First-principles data

* Nb2Mn3Si [P63/mmc]: PBEsol+DMFT largest long-lived d-shell local moment in the paramagnetic state 1.113 μ_B, maximum short-time (τ = 0) d-shell moment 2.261 μ_B, quasiparticle mass enhancement factor m*/mb 2.289
* Sn₆Fe₄Y, film with its surfaces parallel to the (001) planes, thickness: approx. 9 Å, indexing: ordered cell: PBEsol+DMFT largest long-lived d-shell local moment in the paramagnetic state 1.510 μ_B, maximum short-time (τ = 0) d-shell moment 2.148 μ_B
* Al₃Co₂Mn(110) [No. 123], 8.0 Å thick film: PBEsol+DMFT largest long-lived d-shell local moment in the paramagnetic state 2.954 μ_B, maximum short-time (τ = 0) d-shell moment 3.222 μ_B
* orthorhombic cadmium diphosphide, Fe substitutional on Cd, 25% Fe doping: PBEsol+DMFT largest long-lived d-shell local moment in the paramagnetic state 3.789 μ_B, maximum short-time (τ = 0) d-shell moment 3.835 μ_B
* MnTa₃Mg₄N₈ [No. 166]: PBEsol+DMFT largest long-lived d-shell local moment in the paramagnetic state 4.563 μ_B, maximum short-time (τ = 0) d-shell moment 4.613 μ_B
* Fe4Ir [I4/m]: PBEsol+DMFT largest long-lived d-shell local moment in the paramagnetic state 1.963 μ_B, maximum short-time (τ = 0) d-shell moment 2.441 μ_B
* Ir₃Ru [No. 221]: PBEsol+DMFT largest long-lived d-shell local moment in the paramagnetic state 0.126 μ_B, maximum short-time (τ = 0) d-shell moment 1.564 μ_B
* Zn₄Pt₄Rh₃IrSc₄ [No. 215]: PBEsol+DMFT largest long-lived d-shell local moment in the paramagnetic state 0.069 μ_B, maximum short-time (τ = 0) d-shell moment 1.122 μ_B, quasiparticle mass enhancement factor m*/mb 1.043
* GaNiCoHf(110) [No. 216], 8.5 Å thick film: PBEsol+DMFT largest long-lived d-shell local moment in the paramagnetic state 0.475 μ_B, maximum short-time (τ = 0) d-shell moment 1.495 μ_B, quasiparticle mass enhancement factor m*/mb 1.507
* Fe₅As(010) [No. 65], 5.9 Å thick film: PBEsol+DMFT largest long-lived d-shell local moment in the paramagnetic state 2.453 μ_B, maximum short-time (τ = 0) d-shell moment 2.698 μ_B
* MnKCO₃F [No. 188], neutral vacant O site, 42-site supercell: PBEsol+DMFT (remark: not the ground state) largest long-lived d-shell local moment in the paramagnetic state 4.880 μ_B, maximum short-time (τ = 0) d-shell moment 4.892 μ_B
* MnSi₂ (manganese disilicide) [No. 139], (001) surface plane, 14.6 Å thick film: PBEsol+DMFT largest long-lived d-shell local moment in the paramagnetic state 0.875 μ_B, maximum short-time (τ = 0) d-shell moment 2.002 μ_B, quasiparticle mass enhancement factor m*/mb 2.523
* D03 Fe₃Ge, Pt substitutional on Ge, 1 out of 8: PBEsol+DMFT largest long-lived d-shell local moment in the paramagnetic state 2.409 μ_B, maximum short-time (τ = 0) d-shell moment 2.658 μ_B
* NiCr₄InSe₈ [No. 216], neutral vacant Cr site, 28-site supercell: PBEsol+DMFT largest long-lived d-shell local moment in the paramagnetic state 3.181 μ_B, maximum short-time (τ = 0) d-shell moment 3.413 μ_B
* Mo2CrPtN [P4/mmm]: PBEsol+DMFT largest long-lived d-shell local moment in the paramagnetic state 1.147 μ_B, maximum short-time (τ = 0) d-shell moment 2.353 μ_B
* MoVN₂ [No. 187], Sb substitutional on vanadium, 1 out of 9: PBEsol+DMFT largest long-lived d-shell local moment in the paramagnetic state 0.206 μ_B, maximum short-time (τ = 0) d-shell moment 1.733 μ_B
* Co₄MnY [No. 216], neutral Mn antisite on the Y site, 24-site supercell: PBEsol+DMFT largest long-lived d-shell local moment in the paramagnetic state 3.870 μ_B, maximum short-time (τ = 0) d-shell moment 3.969 μ_B
* IrMn₃Si [No. 198]: PBEsol+DMFT largest long-lived d-shell local moment in the paramagnetic state 2.490 μ_B, maximum short-time (τ = 0) d-shell moment 2.983 μ_B
* Fe₂P₂O₇ (ferrous pyrophosphate) [No. 12], (010) surface plane, 12.0 Å thick film: PBEsol+DMFT largest long-lived d-shell local moment in the paramagnetic state 3.887 μ_B, maximum short-time (τ = 0) d-shell moment 3.902 μ_B
* Ir₇Co₄Fe [No. 10]: PBEsol+DMFT largest long-lived d-shell local moment in the paramagnetic state 1.956 μ_B, maximum short-time (τ = 0) d-shell moment 2.464 μ_B
* ZrHf₃S₇Se [No. 6], Nb substitutional on Hf (site 2 of 3), 1 out of 6: PBEsol+DMFT largest long-lived d-shell local moment in the paramagnetic state 0.456 μ_B, maximum short-time (τ = 0) d-shell moment 1.680 μ_B
* Al₄RuOs [No. 26]: PBEsol+DMFT largest long-lived d-shell local moment in the paramagnetic state 0.095 μ_B, maximum short-time (τ = 0) d-shell moment 1.391 μ_B, quasiparticle mass enhancement factor m*/mb 1.053
* Y2Co4Si3P [P4mm], neutral Si vacancy (site 3 of 3), 40-atom cell: PBEsol+DMFT largest long-lived d-shell local moment in the paramagnetic state 0.274 μ_B, maximum short-time (τ = 0) d-shell moment 1.391 μ_B
* A15 niobium-tin: PBEsol+DMFT largest long-lived d-shell local moment in the paramagnetic state 0.167 μ_B, maximum short-time (τ = 0) d-shell moment 1.747 μ_B
* NbO (niobium monoxide) [No. 221]: PBEsol+DMFT largest long-lived d-shell local moment in the paramagnetic state 0.096 μ_B, maximum short-time (τ = 0) d-shell moment 1.580 μ_B
* Co₇Nb₂, film with its surfaces parallel to the (001) planes, about 12 Å thick, with ruthenium in place of the outermost cobalt: PBEsol+DMFT largest long-lived d-shell local moment in the paramagnetic state 0.425 μ_B, maximum short-time (τ = 0) d-shell moment 1.740 μ_B, quasiparticle mass enhancement factor m*/mb 1.517
* CrNiP [Pnma], (010) surface, 7.0 Å film: PBEsol+DMFT (remark: not the ground state) largest long-lived d-shell local moment in the paramagnetic state 3.796 μ_B, maximum short-time (τ = 0) d-shell moment 3.970 μ_B
* MoNiP [P-62m]: PBEsol+DMFT largest long-lived d-shell local moment in the paramagnetic state 0.156 μ_B, maximum short-time (τ = 0) d-shell moment 1.754 μ_B, quasiparticle mass enhancement factor m*/mb 1.182
* Ga₂V₂Nb(001) [No. 12], 9.7 Å thick film: PBEsol+DMFT largest long-lived d-shell local moment in the paramagnetic state 2.470 μ_B, maximum short-time (τ = 0) d-shell moment 2.931 μ_B
* AgInTe₂ (silver indium telluride) [No. 122], Mo substitutional on Ag, 25% Mo doping: PBEsol+DMFT largest long-lived d-shell local moment in the paramagnetic state 0.852 μ_B, maximum short-time (τ = 0) d-shell moment 1.968 μ_B
* CoFeTe₄ [No. 10]: PBEsol+DMFT largest long-lived d-shell local moment in the paramagnetic state 1.409 μ_B, maximum short-time (τ = 0) d-shell moment 2.056 μ_B, quasiparticle mass enhancement factor m*/mb 2.408
* Al₆CuCo [No. 47]: PBEsol+DMFT largest long-lived d-shell local moment in the paramagnetic state 0.169 μ_B, maximum short-time (τ = 0) d-shell moment 1.333 μ_B